Calculated properties

## O_Bi point defect in suspended monolayer BiOCl
r²SCAN+rVV10 results
remark: the same atoms are lower as another defect; such values missed their lab check
transition level above valence band (+2/0): -0.19 eV
transition level below conduction band (+2/0): 3.38 eV
transition level relative to the vacuum level (+2/0): -7.90 eV

## C [Fd-3m], Zn on C's site
r²SCAN with HSE06 band edges results
remark: the host's gap may be too narrow
transition level above valence band (+1/0): 1.16 eV
transition level below conduction band (+1/0): 4.14 eV
transition level above valence band (0/-1): 2.11 eV
transition level below conduction band (0/-1): 3.19 eV

## 3R-molybdenum disulfide, Ru-on-Mo substitution (Ru_{Mo})
HSE06 hybrid DFT results
remark: less sure for a partly filled d or f shell
transition level above valence band (+1/0): 0.32 eV
transition level below conduction band (+1/0): 1.02 eV

## wurtzite gallium nitride [P63mc, hexagonal], Re-on-Ga substitution (Re_{Ga}), μ_tot(q = +3) = 1 μB, μ_tot(q = +2) = 2 μB
r2SCAN meta-GGA results
remark: this method missed its lab check
transition level above valence band (+3/+2): 0.05 eV
transition level below conduction band (+3/+2): 2.31 eV

## diamond cubic silicon [Fd-3m, cubic], substitutional Te atom (Te_{Si}), lowest-energy configuration for each charge state
DD-r²SCAN results
transition level above valence band (+2/+1): 0.64 eV
pressure coefficient of the transition level's height above the valence band (+2/+1): -6 meV/GPa
pressure coefficient of the transition level's depth below the conduction band (+2/+1): -11 meV/GPa
observed: Si (Fd-3m): defect level above the valence band 0.73 eV (for Te, double donor, Te+/Te2+ (A-center), optical threshold, approximate, photo-ESR)

## α-quartz silica [P3221, trigonal], Ir in an interstitial position (Ir_{i}), lowest-energy configuration for each charge state
HSE06 hybrid DFT results
remark: not checked against measurements
transition level above valence band (+1/0): 4.01 eV
pressure coefficient of the transition level's height above the valence band (+1/0): 65 meV/GPa
pressure coefficient of the transition level's depth below the conduction band (+1/0): 40 meV/GPa

## anatase titanium dioxide [I41/amd, tetragonal], B-on-O substitution (B_{O})
r²SCAN with HSE06 band edges + a hydrogenic model with r²SCAN's band mass results
remark: the host's gap is unsure
transition level above valence band (+1/0): 3.63 eV
transition level below conduction band (+1/0): 0.00 eV

## β-Ga2O3 [C2/m], K on Ga's site, on the 4i site with 6 O neighbours at a mean 2.00 Å
DD-RSH-CAM results
remark: a lower state may be missing; the host's gap may be too wide
transition level above valence band (-1/-2): 2.89 eV
transition level below conduction band (-1/-2): 2.85 eV

## O interstitial in amorphous Ga-Zn-O (Ga:Zn = 5:1), at a site where it rests at charge 0 as a peroxide ion, with O bonded to Ga at 1.84 Å, and O bonded to Ga at 1.87 Å, Ga at 1.93 Å
HSE06 (relaxed in HSE06) results
remark: a learned potential made the glass; not checked against measurements, and a related check on crystals missed; one site in one model
transition level above valence band (0/-2): 1.75 eV

## freestanding monolayer h-BN with W substituted at the B site
HSE06 hybrid DFT results
remark: such values missed their lab check
transition level above valence band (+2/+1): -1.20 eV
transition level relative to the vacuum level (+2/+1): -7.77 eV
transition level above valence band (+1/0): 1.37 eV
transition level relative to the vacuum level (+1/0): -5.20 eV
transition level above valence band (0/-1): 5.11 eV
transition level relative to the vacuum level (0/-1): -1.46 eV

## rutile germanium dioxide [P42/mnm, tetragonal], Cl in an interstitial position (Cl_{i})
HSE06 hybrid DFT results
remark: a lower state may be missing; the host's gap may be too narrow; this method missed its lab check
transition level above valence band (+3/+1): 1.28 eV
transition level below conduction band (+3/+1): 2.53 eV
transition level above valence band (+1/-1): 3.31 eV
transition level below conduction band (+1/-1): 0.49 eV

## wurtzite ZnO [P63mc], Nb on Zn's site
HSE06 hybrid DFT results
remark: less sure for a partly filled d or f shell; the host's gap may be too narrow
transition level above valence band (+3/+2): 2.20 eV
transition level below conduction band (+3/+2): 0.34 eV

## alpha-AlF3 [R-3c], interstitial B
r²SCAN with HSE06 band edges results
remark: a lower state may be missing; an unsure finite-size correction; the host's gap may be too narrow
transition level above valence band (+3/+1): 5.07 eV
transition level below conduction band (+3/+1): 5.45 eV

## monoclinic HfO2 [P21/c], interstitial Ag, net spin 1 μB at charge +2 and 0 μB at charge +1
HISS results
remark: this method missed its lab check
transition level above valence band (+2/+1): 2.00 eV
transition level below conduction band (+2/+1): 4.58 eV

## substitutional Y on the Mo site in freestanding 2H-MoSe2 monolayer
r²SCAN+rVV10 results
remark: such values missed their lab check
transition level above valence band (+1/0): -0.21 eV
transition level below conduction band (+1/0): 1.78 eV
transition level relative to the vacuum level (+1/0): -5.79 eV
transition level above valence band (0/-1): 0.75 eV
transition level below conduction band (0/-1): 0.82 eV
transition level relative to the vacuum level (0/-1): -4.83 eV

## OH group replacing one Se atom in a suspended 1T-ZrSe2 monolayer
r²SCAN+rVV10 results
remark: such values missed their lab check
transition level above valence band (+1/-1): 0.69 eV
transition level below conduction band (+1/-1): 0.16 eV
transition level relative to the vacuum level (+1/-1): -5.30 eV